Computed values

α-USi2 by rev-vdW-DF2 => site-resolved spin magnetic moment of U 1.66 Bohr magnetons
USi3 in Pm-3m, no. 221 by optB86b-vdW => site-resolved spin magnetic moment of U 0.00 Bohr magnetons
AlB2-type UB2 by vdW-DF-cx => site-resolved spin magnetic moment of U 0.00 Bohr magnetons
UAs2 in P4/nmm, no. 129 by PBEsol => site-resolved spin magnetic moment of U 1.30 Bohr magnetons [experiment: ordered moment = 1.61 μB (for U, neutron diffraction)]
URu2Si2 in I4/mmm by vdW-DF2 => site-resolved spin magnetic moment of U 2.27 Bohr magnetons [experiment: ordered moment = 0.03 μB (for U, low temperature ordered moment)]
L12 UAl3 by optB88-vdW => site-resolved spin magnetic moment of U 2.12 Bohr magnetons
tetragonal U3Si by r²SCAN0 => site-resolved spin magnetic moment of U 2.59 Bohr magnetons
UO2 in Fm-3m by r2SCAN => site-resolved spin magnetic moment of U 1.66 Bohr magnetons [experiment: ordered moment = 1.82 μB (for U, neutron diffraction)]
rock-salt UN by MS2 => site-resolved spin magnetic moment of U 1.02 Bohr magnetons [experiment: ordered moment = 0.75 μB (for U)]
UO in Fm-3m, no. 225 by PBE => site-resolved spin magnetic moment of U 1.50 Bohr magnetons
UB4 in P4/mbm, no. 127 by r2SCAN => site-resolved spin magnetic moment of U 1.82 Bohr magnetons